Experimentally, GaP (F-43m) has a cohesive energy of 3.56 eV per atom (bulk 3D crystal). Experimentally, GaP (cubic, F-43m) has a density of 4.138 g/cm³ (300 K). When GaP (space group P4$_2$/mnm, no. 136) is calculated with r²SCAN, the density is 3.91 g/cm³, the energy above competing phases is 91 meV/atom and the cohesive energy is 3.55 eV/atom.
When AlTi2O4N (space group Cmcm) is calculated with r²SCAN, the density is 3.83 g/cm³, the energy above competing phases is 76 meV/atom and the cohesive energy is 6.53 eV/atom.
When Al5Se8 (space group P-4) is calculated with r2SCAN+rVV10, the density is 3.96 g/cm³, the energy above competing phases is 92 meV/atom, the cohesive energy is 3.97 eV/atom and the states at Fermi level is 0.42 per eV per atom.
When ZrTi3 (space group Pmmn) is calculated with r²SCAN, the density is 5.17 g/cm³, the energy above competing phases is 46 meV/atom, the cohesive energy is 4.89 eV/atom and the states at Fermi level is 0.94 per eV per atom.
We ran r2SCAN+rVV10 on Mg$_3$Po$_4$Zn (space group P$\bar{4}$3m, no. 215) and found that its density is 5.77 g/cm³, its energy above competing phases is 14 meV/atom and its cohesive energy is 2.72 eV/atom.
We ran r²SCAN on FN$_2$Ti$_2$ (space group C2/m, no. 12) and found that its density is 4.33 g/cm³, its energy above competing phases is 150 meV/atom, its cohesive energy is 6.14 eV/atom and its states at Fermi level is 0.26 per eV per atom.
When Mg$_2$N$_2$Zn (space group Ibca, no. 73) is calculated with r²SCAN, the density is 3.97 g/cm³, the energy above competing phases is 19 meV/atom and the cohesive energy is 3.55 eV/atom.
When ZnInAsTe (space group R3m) is calculated with r2SCAN+rVV10, the density is 5.64 g/cm³, the energy above competing phases is 10 meV/atom and the cohesive energy is 2.91 eV/atom.